| compound | system | functional | remark | result |
|---|---|---|---|---|
| clean Si(100)-p(2×2) with buckled dimers | band of the rock of CH3 bonded to N (mixed with the rock of CH3 bonded to C; the lower in wavenumber of 2 such; 7 modes per cell) at the reacting site after the step Hf(NEtMe)4 → Hf(NEtMe)3* + NEtMe*, slab model with a cell area of 1.2 nm² | rev-vdW-DF2 | the product may have lower forms | intensity-weighted harmonic frequency ΣI_iω_i/ΣI_i 1096 cm^-1 |
| amorphous SiO2 slab bearing 4.1 OH per square nanometer of surface | band of the antisymmetric C-H stretch of CH2 bonded to C and Si (mixed with the antisymmetric C-H stretch of CH2 bonded to two C; one mode per cell) at the reacting site after the step O-H* + Si(nPr)(OMe)3 → O-Si(nPr)(OMe)2* + MeOH, slab model with a cell area of 1.5 nm² | rev-vdW-DF2 | such values missed their lab check in r2SCAN+rVV10; one small patch, and a learned potential made the glass; the product may have lower forms | ν̃_harm 2947 cm^-1 |